Within r2SCAN, the gallium aluminum oxide GaAlO₃ (space group R3c) is found to have a density of 5.32 g/cc, an E_compound − E_competing phases of 15 meV atom⁻¹ and a cohesive energy of 5.67 eV atom⁻¹.
the nickel zinc boride Ni₃Zn₂B (space group P4₁32) was studied in r2SCAN, where its net magnetization equals 0.00 Bohr magnetons per atom.
Within r2SCAN+rVV10, the cesium potassium calcium fluoride Cs₂KCa₂F₇ (space group I4/mmm) is found to have a calculated energy band gap of 7.09 eV.
intermetallic YNb₂Pd₉ (space group I4/mmm) was studied in r2SCAN, where its density equals 10.67 g/cc, its E_compound − E_competing phases equals 29 meV atom⁻¹, its cohesive energy equals 5.05 eV atom⁻¹ and its total DOS at the Fermi energy equals 0.31 per eV per atom.
Within r2SCAN, the cesium indium oxide CsInO₂ (space group I-42d) is found to have a density of 5.53 g/cc, an E_compound − E_competing phases of 2 meV atom⁻¹ and a cohesive energy of 3.87 eV atom⁻¹.
Within PBEsol, the (0 0 1) facet of intermetallic LiRe₂Al (space group P4mm) is found to have a surface energy σ of 1.52 J/m².
the sodium silver aluminum fluoride NaAgAl₂F₈ (space group P2₁/m) was studied in r2SCAN, where its K_0 equals 65 GPa.
Al4B6O15 (space group R3) was studied in HSE06, where its calculated lowest direct bandgap equals 7.94 eV.
Within r2SCAN, α-Be₁₇Ti₂ is found to have a net magnetization of 0.00 Bohr magnetons per atom.
Within r2SCAN, intermetallic Ti₂NiAg₂ (space group I4/mmm) is found to have an average volume per atom of 15.6 Å^3/atom.
Sc₈C₄S₂IBr (space group Pmm2) was studied in r2SCAN, where its K_0 equals 103 GPa.
Sr₂BO₈H₄P (space group I-4) was studied in r2SCAN, where its calculated energy band gap equals 6.34 eV.
The (1 0 0) facet of intermetallic Th₄RhSn₄ (space group P-43m) was studied in r2SCAN, where its surface energy σ equals 0.75 J/m².
Within r2SCAN, the (10-14) facet of alpha-lithium aluminate (space group R-3m) is found to have an E_vac − E_VBM of 6.19 eV.
Within r2SCAN, MgMnO4 (space group P-1) is found to have a K_0 of 62 GPa.
fcc strontium was studied in r2SCAN+rVV10, where its density equals 2.59 g/cc, its cohesive energy equals 1.94 eV atom⁻¹ and its total DOS at the Fermi energy equals 0.689 per eV per atom. In the lab, it shows a density of 2.58 g/cm³ (fcc, 293 K) and a cohesive energy of 39 kcal/mol (0 K, sublimation energy).
Within r2SCAN+rVV10, Bi3AsTe3 (space group P21/m) is found to have a ΔE_f of -0.13 eV atom⁻¹.
the sodium gold arsenide Na₂AuAs (space group Cmcm) was studied in r2SCANh, where its average volume per atom equals 22.4 Å^3/atom.
Within r2SCAN+U, the barium chromium oxide Ba₃CrO₅ (space group I4/mcm) is found to have a density of 5.81 g/cc and an E_compound − E_competing phases of -9 meV atom⁻¹.
NiSm₂SiI (space group P-6m2) was studied in a learned potential, on slabs that it relaxed and DFT didn't, where its weighted surface energy ⟨γ⟩ from the Wulff construction (slabs optimised with an ML potential, not with DFT) equals 0.87 J/m², its area fraction of the dominant facet family in the Wulff shape (MLIP-relaxed slabs, no DFT relaxation) equals 35 %, its flatness of the Wulff construction from slabs optimized with a machine-learned interatomic potential and not with DFT equals 1.86, its elongation of the Wulff polyhedron based on surface slabs relaxed by a machine-learned force field instead of DFT equals 1 and its Wulff particle sphericity Ψ (surface slabs relaxed by a machine-learning force field, not DFT) equals 0.90.
Mg₂Ge₃As₂Te (space group P-4m2) was studied in r2SCAN+rVV10, where its K_0 equals 55 GPa.
CsK5B12O20Br2 (space group Pm) was studied in PBE0, where its calculated energy band gap equals 6.98 eV.
Within r2SCAN, intermetallic Co₃Ni₂Pt (space group C2) is found to have a modulus of rigidity of 81 GPa and an E-modulus of 217 GPa.
the gallium aluminum oxide Ga₄Al₂O₉ (space group C2/m) was studied in HSE06, where its ΔE_f equals -2.35 eV atom⁻¹.
Within r2SCAN, the (1 1 0) facet of intermetallic Nd₁₁Ni₄In₉ (space group Cmmm) (remark: on (110), next to In and Nd) is found to have a kinetic barrier to dissociation of surface-bound N₂ with the r2SCAN meta-GGA of 2.00 eV, a r2SCAN saddle-point energy for N₂ dissociation of -1.070 eV and a r2SCAN energy of N₂ fragments coadsorbed on neighboring sites of -4.17 eV.
Within HSE06, InSc₂Na₂RbO₆ (space group P6₃/mmc) is found to have a ΔE_f of -2.47 eV atom⁻¹.
Within r2SCAN, Cu5Si2S7 (space group Cc) is found to have a net magnetization of 0.00 Bohr magnetons per atom.
Within r2SCAN, Cd₂GeS₄ (space group I-4) is found to have a ΔE_f of -0.63 eV atom⁻¹.
Within PBEsol, the (10-12) facet of thorium ruthenium zinc hydride ThRuZnH₂ (space group P6₃/mmc) is found to have an E_vac − E_F of 3.90 eV.
the zinc telluride ZnTe₂ (space group P-42₁m) was studied in a fit to the RPA's screening (on r2SCAN's bands), where its screening parameter equals 1.16 Å⁻¹.
Within r2SCAN, the (0 0 1) facet of intermetallic Cu₂Au₅ (space group C2/c) is found to have a surface energy σ of 1.03 J/m².
Within r2SCAN+rVV10, the (120) surface of ZnBe4Se5 (space group I-4) is found to have a surface energy σ of 0.67 J/m².